{"compound": "B₂CEu₂Os₂", "space_group": "C2/m", "method": "r2SCAN meta-GGA", "shear modulus G [GPa]": 48, "elastic modulus (E) [GPa]": 123}
{"compound": "(111)-oriented B₃InO₆ surface", "space_group": "C2", "method": "r2SCAN meta-GGA", "E_surf [J m-2]": 0.59}
{"compound": "MnAl12", "space_group": "Im-3", "method": "r2SCAN, from the optical spectrum", "Drude plasma energy ħω_p [eV]": 4.44}
{"compound": "SbSe₆Te₂", "space_group": "P-1", "method": "r2SCAN+rVV10", "volume [Å³/atom]": 31.1}
{"compound": "Ge₃MoO₆", "space_group": "C2/c", "method": "HSE06, with r2SCAN's spin-orbit correction", "calculated band gap energy E_g of the photodiode material [eV]": 2.78}
{"compound": "AsNb₂S₁₀", "space_group": "P2₁2₁2", "method": "r2SCAN+D4", "E_form [eV atom⁻¹]": -0.60}
{"compound": "O₂₀SnTi₉", "space_group": "C2/m", "method": "r2SCAN meta-GGA", "compression modulus [GPa]": 202}
{"compound": "(100)-oriented LaMgO₆SrTa surface", "space_group": "P2₁", "method": "r2SCAN meta-GGA", "E_surf [J m-2]": 1.38}
{"compound": "NdGaTe2", "space_group": "P21/m", "method": "r2SCAN+rVV10", "lattice thermal conductivity along the most conductive direction at 300 K (BTE, r2SCAN) [W/m-K]": 1.31}
{"compound": "I₂In", "space_group": "Pnna", "method": "r2SCANh", "calculated electronic band gap [eV]": 2.65}
{"compound": "GaLaO₆Te", "space_group": "P312", "method": "HSE06 hybrid DFT", "calculated direct band gap [eV]": 5.29}
{"compound": "Cr3Ta8O24", "space_group": "P2/m", "system": "temperature: 300", "method": "r2SCAN+U", "remark": "without scattering by electrons or spins; metallic, and in good metals electrons carry most of the heat; the lattice part leaves out scattering by electrons, so may be too high", "largest eigenvalue of κ_lat (r2SCAN+U, phonon BTE, T = 300 K) [W/m-K]": 6.85, "κ_l,avg (300 K, isotopically pure, BTE, r²SCAN+U) [W/m-K]": 6.18, "κ_L along a at 300 K (BTE, r2SCAN+U) [W/m-K]": 5.62, "b-axis κ_L at 300 K from the phonon BTE with r2SCAN+U [W/m-K]": 6.85, "κ_L along c at 300 K (r2SCAN+U, phonon BTE) [W/m-K]": 6.06}